OH-terminated amorphous SiO2 (4.1 OH nm⁻²), bis(ethylcyclopentadienyl)ruthenium adsorbed on a full inhibitor layer of pivalic acid (bound by tBuCOOH + OH* → C5H9O2* + H2O; 2.8 per nm²), 1.45 nm² slab cell, gas phase at 10 Pa / transition-state theory on optB88-vdW//r²SCAN+rVV10 (remark: not checked against measurements; one patch of a glass that a learned potential made; the slab has a lower form; with estimated vibrations) / log10 of the equilibrium site occupancy (fraction of sites) by the intact molecule at 250 °C, neglecting reactions -6.1
amorphous Si3N4 with 4.3 NH2 and 4.3 NH per nm², carrying the product of RuO4 → RuO4* (with new covalent bonds), H2 adsorbed, 1.16 nm² slab cell, gas phase at 10 Pa / transition-state theory on rev-vdW-DF2//r²SCAN+rVV10 (remark: not checked against measurements; one patch of a glass that a learned potential made; the precursor's own reaction is doubtful; the slab has a lower form) / log10 of the equilibrium site occupancy (fraction of sites) by the intact molecule at 250 °C, neglecting reactions -7.8
OH-terminated amorphous TiO2 (4.1 OH nm⁻²), H2O adsorbed on a full inhibitor layer of butylphosphonic acid (bound by BuPO3H2 + OH* → PC4H10O3* + H2O; 3.4 per nm²), 1.46 nm² slab cell, gas phase at 10 Pa / transition-state theory on optB88-vdW//r²SCAN+rVV10 (remark: r2SCAN+rVV10 missed its lab check on layers' densities and losses; one patch of a glass that a learned potential made) / log10 of the equilibrium site occupancy (fraction of sites) by the intact molecule at 250 °C, neglecting reactions -5.4
bare (110) face of tungsten, bis(diethylamino)silane adsorbed on a full inhibitor layer of butanethiol (bound by BuSH → C4H9* + S* + ½ H2; 2.7 per nm²), 1.48 nm² slab cell, gas phase at 10 Pa / transition-state theory on optB88-vdW//r²SCAN+rVV10 (remark: not checked against measurements; with estimated vibrations) / log10 of the equilibrium site occupancy (fraction of sites) by the intact molecule at 250 °C, neglecting reactions -4.7
bare (110) face of molybdenum, MoCl5 adsorbed on a full inhibitor layer of butylphosphonic acid (bound by BuPO3H2 → PC4H10O3* + ½ H2; 5.9 per nm²), less one molecule per cell,, 1.54 nm² slab cell, gas phase at 10 Pa / transition-state theory on rev-vdW-DF2//r²SCAN+rVV10 (remark: not checked against measurements; each molecule is taken to wait as the bound ion; the adsorbed precursor is ionized, so this holds only at about one per cell; the reference layer relaxed to a lower form; with estimated vibrations) / log10 of the equilibrium site occupancy (fraction of sites) by the intact molecule at 400 °C, neglecting reactions -0.3
hydroxylated monoclinic ZrO2(-111), with 4.5 bridging OH per nm², tricarbonyl(trimethylenemethane)ruthenium adsorbed on a full inhibitor layer of acetic acid (bound by AcOH + OH* → C2H3O2* + H2O; 4.5 per nm²), 1.33 nm² cell, gas at 10 Pa / transition-state theory on HSE06-D3(BJ)//r²SCAN+rVV10 (remark: not checked against measurements; with estimated vibrations) / log10 of the equilibrium site occupancy (fraction of sites) by the intact molecule at 250 °C, neglecting reactions -6.7
OH-terminated amorphous Al2O3 (7.2 OH nm⁻²), MoCl5 adsorbed on a full inhibitor layer of iodoethane (bound by EtI + H* → C2H5* + HI; 4.5 per nm²), 1.11 nm² slab cell, gas phase at 10 Pa / transition-state theory on r²SCAN+rVV10 (remark: not checked against measurements; one patch of a glass that a learned potential made; the slab has a lower form; with estimated vibrations) / log10 of the equilibrium site occupancy (fraction of sites) by the intact molecule at 400 °C, neglecting reactions -6.4
bare (0001) face of ruthenium, HfCl4 adsorbed on a full inhibitor layer of butylphosphonic acid (bound by BuPO3H2 → PC4H10O3* + ½ H2; 5.7 per nm²), 1.57 nm² slab cell, gas phase at 10 Pa / transition-state theory on rev-vdW-DF2//r²SCAN+rVV10 (remark: not checked against measurements; the reference layer relaxed to a lower form; with estimated vibrations) / log10 of the equilibrium site occupancy (fraction of sites) by the intact molecule at 250 °C, neglecting reactions -8.7
TiN(100) (clean surface), tricarbonyl(trimethylenemethane)ruthenium adsorbed on a full inhibitor layer of butylamine (bound by BuNH2 → C4H10N* + ½ H2; 5.6 per nm²), 1.78 nm² slab cell, gas phase at 10 Pa / transition-state theory on r²SCAN+rVV10 (remark: not checked against measurements; its electronic state is in doubt; with estimated vibrations) / log10 of the equilibrium site occupancy (fraction of sites) by the intact molecule at 250 °C, neglecting reactions -11.6
bare (111) face of copper, tetrakis(tert-butoxo)hafnium adsorbed on a full inhibitor layer of pyridine (bound by pyridine → C5H4N* + ½ H2; 4.7 per nm²), less one molecule per cell,, 1.48 nm² slab cell, gas phase at 10 Pa / transition-state theory on optB88-vdW//r²SCAN+rVV10 (remark: not checked against measurements; with estimated vibrations) / log10 of the equilibrium site occupancy (fraction of sites) by the intact molecule at 250 °C, neglecting reactions -5.8
OH-terminated amorphous HfO2 (6.7 OH nm⁻²), MoCl5 adsorbed on a full inhibitor layer of aniline (bound by aniline + OH* → C6H6N* + H2O; 4.2 per nm²), 1.19 nm² slab cell, gas phase at 10 Pa / transition-state theory on optB88-vdW//r²SCAN+rVV10 (remark: not checked against measurements; one patch of a glass that a learned potential made; the adsorbed precursor is ionized, so this holds only at about one per cell; with estimated vibrations) / log10 of the equilibrium site occupancy (fraction of sites) by the intact molecule at 400 °C, neglecting reactions -6.1